Calculated properties

Calculations on TaW2N3 in R32 with HSE yield a density of states N(E) averaged over approximately E_F ± 0.2 eV of 0.386 states/eV per atom.
Calculations on YZrB4 in Immm with HISS yield a density of states N(E) averaged over approximately E_F ± 0.2 eV of 0.157 states/eV per atom.
With SCAN, we obtain for TiNbCr4 in F-43m a density of states N(E) averaged over approximately E_F ± 0.2 eV of 0.605 states/eV per atom.
With DFT-LDA, we obtain for ZrGa2Al in P4/mmm a density of states N(E) averaged over approximately E_F ± 0.2 eV of 0.453 states/eV per atom.
Calculations on Ga2SbSe4 in I4/m (lattice parameters set to Ga2SbS4 values) with HSE yield a density of states N(E) averaged over approximately E_F ± 0.2 eV of 0.534 states/eV per atom.
Calculations on ZrTi2InB in P4/mmm with HSE yield a density of states N(E) averaged over approximately E_F ± 0.2 eV of 0.485 states/eV per atom, a G_H of 100.7 GPa, an E_VRH of 241.4 GPa, a c11 of 301.5 GPa, a c12 of 60.84 GPa and a c13 of 39.89 GPa.
Calculations on La3N2 in R-3m with DFT-LDA yield a density of states N(E) averaged over approximately E_F ± 0.2 eV of 0.672 states/eV per atom.
With SCAN+rVV10, we obtain for MnAu2 in I4/mmm a density of states N(E) averaged over approximately E_F ± 0.2 eV of 0.296 states/eV per atom, a mean Fermi velocity ⟨v_F⟩ of 8.959 10⁵ m/s, a spin polarization near E_F of -4.82 % and a max. atomic spin moment m_s of 4.074 Bohr magnetons. In the lab, it shows an ordered moment of 3 μB (CaC2 type, for Mn).
Calculations on SrAu4ZnIn in I-4m2 with DFT-LDA yield a density of states N(E) averaged over approximately E_F ± 0.2 eV of 0.368 states/eV per atom.
Calculations on LaWF6 in Fm-3m (lattice parameters set to ScWF6 values) with OFR2 yield a density of states N(E) averaged over approximately E_F ± 0.2 eV of 1.376 states/eV per atom.
Calculations on ZrCoNiZn in F-43m (+0.5% [111] uniaxial strain) with HSE yield a density of states N(E) averaged over approximately E_F ± 0.2 eV of 0.659 states/eV per atom, a mean Fermi velocity ⟨v_F⟩ of 3.976 10⁵ m/s, a strain energy of 0.224 meV atom⁻¹ and a uniaxial tensile stress (negative in compression) of 1.022 GPa.
Calculations on ScTiCo4 in F-43m with WC yield a density of states N(E) averaged over approximately E_F ± 0.2 eV of 1.116 states/eV per atom.